DFT results

We ran HSE06 ΔSCF on r2SCAN+rVV10 geometries on a surface Hf atom (bonded to 7 O, and to F of the adsorbate; 4.4 Å below the adsorbate-free surface's top heavy atom; one of 2 alike) beside reacted ClF3 (split into ClF (with no bond to the surface) and 2 × F (on Hf)) on amorphous HfO2 with a surface OH density of 6.7 nm⁻² (adsorbed at an areal density of 0.84/nm²) (remark: its lab check passed, but had no case like this; one small patch, and a learned potential made the glass; other products may be lower; less sure for a transition metal in a compound) and found that its Hf 4f7/2 CLS relative to the substrate component is 0.14 eV.